rev-vdW-DF2 gives the band of the torsion of CH3 bonded to Si (2 modes per cell) at the reacting site after the step O-H* + SiMe3(NMe2) → O-SiMe3* + HNMe2 on 4H-SiC(0001) passivated with one OH group per surface silicon (1.0 nm² surface cell) (remark: an idealized termination; the product may have lower forms; less sure, as it couples to atoms that were held) an intensity-weighted band center in the harmonic approximation of 291 cm-1.
r2SCAN ΔSCF on r2SCAN+rVV10 geometries gives a surface Ta atom (bonded to 5 N, and to Cl of the adsorbate; 0.6 Å below the adsorbate-free surface's top heavy atom; one of 4 alike) beside reacted SiCl4 (split into Si (on N) and 4 × Cl (on Ta)) on bare cubic TaN(100), distorted (coverage 0.65 per nm²) (remark: its lab check passed, but had no case like this; the thin slab distorts; the surface is metastable, as it has a lower form; the slab is probably too thin, so it may be 0.4 eV off; its calibration, in a metal, may not carry over; other products may be lower) a BE(Ta 4f7/2) relative to the Fermi edge with single-line experimental calibration of 23.97 eV.
r2SCAN + T-matrix and Boltzmann transport gives a Co substitutional in silicon (q = +1, defect density 1×10²⁰ cm⁻³, without phonon-carrier scattering) (remark: this method missed its lab check on dopants that give free carriers) a lattice thermal conductivity (LTC) at T = 200 K of 139 W/(m K), a lattice thermal conductivity (LTC) at T = 400 K of 70.0 W/(m K) and a lattice thermal conductivity (LTC) at T = 600 K of 48.1 W/(m K).
ωB97X-D3(BJ) gives gaseous TeH(SiMe3)⁺ (doublet, cation of: hydrido(trimethylsilyl)tellurium) a Hirshfeld charge of the tellurium atom of 0.50 e, a Hirshfeld charge on the terminal H atom bonded to the central Te of 0.06 e, a Hirshfeld charge on the trimethylsilyl ligand of 0.44 e, a Hirshfeld Nα − Nβ for the Te atom of 0.93, a Hirshfeld spin population ρ_spin of the single-atom H substituent on the central Te of 0.01 and a Hirshfeld spin population on the trimethylsilyl ligand of 0.06.